Computed values

Q: What does PET-MAD-S 1.6 (machine-learned potential) give for Fr₂HCl (R3̄m, rhombohedral)?
A: The formation energy from the elements is -1.10 eV atom⁻¹.

Q: What does DFT-r2SCAN give for ordered Mg₂Si₀.₅Ge₀.₅O₄ (F4̄3m, cubic)?
A: The formation energy from the elements is -2.85 eV atom⁻¹.